A boron antisite on the nitrogen site next to hydrogen at an interstitial site in h-BN (space group No. 194) (at the measured lattice, charge 0, spin 1/2, about Cs symmetry, nucleus: B with 1 H at 1.38 Å, 2 N at 1.43 Å and 1 B at 1.69 Å, 1.69 Å from the atom with the most spin) was studied in r2SCAN on HSE06 geometries (remark: in a test radical the isotropic part was over 25% off the all-electron value), where its isotropic ¹¹B hyperfine coupling a equals 130 MHz and its axial ¹¹B hyperfine coupling b (A∥ = a + 2b) equals 20.9 MHz.